* KNa2Cl3 (P-3m1): PBEsol bulk modulus K 23 GPa